DFT results

Y4AsSe3 (Pm-3m), tellurium substituting for selenium, 1/12 substitution by r2SCAN+SOC -> mean density of states in a window of roughly ±0.4 eV centred on E_F 0.434 states/eV per atom
TaNb4VC3 (P3m1), O substituting for C (next to 3 Nb and 3 V), 1 in 12 by r2SCAN+rVV10 -> mean density of states in a window of roughly ±0.4 eV centred on E_F 0.409 states/eV per atom